First-principles data

Calculations on Rb5In4I9 [P4/mmm] with r2SCAN+rVV10 yield a ΔEf of -1.15 eV/atom.
Calculations on SrCa2AlO4F [I4/mcm] with HSE06 yield a calculated smallest direct band-gap energy Eg,dir of 6.90 eV.
Calculations on ZrWSi [Pnma] with r²SCAN yield a volume per atom of 16.8 Å³ per atom.
With r²SCAN, we obtain for RbGa3O5 [P2_12_12_1] a shear modulus G of 34 GPa and a Young's modulus (Y) of 91 GPa.
Calculations on BiZn2O2(PO4) [Pnma] with HSE06 yield a calculated energy band gap of 4.55 eV.
With r²SCAN, we obtain for Mo4Ni6Ge2C [Pm] (spin-paired calculation) a volume per atom of 12.1 Å³ per atom.
With r2SCAN+rVV10, we obtain for SmTlSi [Cmcm] a ΔEf of -0.55 eV/atom.
With r²SCAN, we obtain for KIr2O4 [R-3m] a theoretical density of 7.73 g cm⁻³, an energy relative to competing phases of 61 meV/atom, a crystal binding energy relative to isolated atoms of 4.80 eV/atom and a DOS(EF) of 0.47 per eV per atom.